With r2SCAN, we obtain for Mo on In's site next to interstitial O in bixbyite In2O3 [Ia-3] (charge 0, C1 symmetry, local vibrational mode: the 4th highest of 6, mostly of atoms other than the defect's O) (remark: its lab check passed, but had no case like this; may lie within the host's longitudinal optical band) an isotopic shift in harmonic frequency when the defect's ¹⁶O is replaced by ¹⁸O of -3.2 1/cm and a harmonic ¹⁶O → ¹⁸O isotope shift for an O atom 2.49 Å from the defect O atom of -11.4 1/cm.

Calculations on the gas-phase reaction WCl3F2 + HF → WCl2F3 + HCl with ωB97M-V//ωB97X-D3(BJ) (remark: this method missed its lab check on activation energies; the saddle lies below the separated products; strong spin-orbit coupling is left out) yield a ΔH‡ (298 K, doublet path, vs. separated reactants) of -26.7 kJ mol⁻¹.